Simulation summary

rev-vdW-DF2 gives the reaction CH3NH* → CH2NH* + H* on Ru(0001) (remark: this method missed its lab check) an activation barrier from the adsorbed reactant of 0.50 eV. RPBE//rev-vdW-DF2 predicts that the surface reaction CHCHCHC_ads → CCHCHC_ads + H_ads on single-crystal Mo(110) has an activation barrier from the adsorbed reactant of 0.66 eV.